Simulation summary

DFT-r2SCAN gives the (10-10) surface plane of trigonal MoVN2 (P-3m1) (7.2 Å film) a work function of 4.43 eV. DFT-PBEsol gives the (100) surface plane of MnP-type NiSi (13.0 Å film) a work function of 4.92 eV. In experiments on NiSi (Pnma), the work function is 4.82 eV. DFT-PBE predicts that the (110) surface plane of B2 CoBe (11.0 Å film) has a work function of 4.94 eV. DFT-PBE gives the (110) surface of LuReNiAl (F-43m) (4.4 Å film) a work function of 2.88 eV. WC gives the (10-10) surface of NiAs-type SnCu (P63/mmc) (7.1 Å film) a work function of 4.12 eV. DFT (LDA) predicts that a sheet of SnCrTe3 has a work function of 4.93 eV. DFT-PBEsol predicts that the (10-10) surface of AgZn2 (P63/mmc) (4.4 Å film) (remark: doubtful) has a work function of 4.41 eV. DFT (LDA) predicts that a nanosheet of monoclinic TiZrSe2Te2 (Pm) (1 layer) has a work function of 5.16 eV. RPBE gives the (111) surface plane of Cu3Au-type InNi3 (4.3 Å film) a work function of 4.26 eV. RPBE gives a thin film exposing the (110) face of NiHfSi (about 10 Å thick (on the ordered crystal's own axes)) a work function of 3.91 eV. DFT-PBE predicts that the (100) surface plane of tetragonal Hf4CN2 (I-4m2) (9.0 Å film) has a work function of 2.96 eV. DFT-PBE predicts that the (001) surface plane of orthorhombic Al6Co (Immm) (9.8 Å film) has a work function of 4.13 eV. DFT (LDA) predicts that the (0001) surface of D019 MgCd3 (P63/mmc) (10.0 Å film) has a work function of 4.26 eV. vdW-DF-cx gives a sheet of HfSeTe (P3m1) (4 layers) (remark: doubtful) a work function of 4.99 eV. DFT-PBEsol gives the (11-20) surface plane of trigonal CSi3 (P3m1) (10.1 Å film) a work function of 4.67 eV. DFT-PBE predicts that the (100) surface plane of orthorhombic VTa (Cmmm) (6.4 Å film) has a work function of 3.78 eV.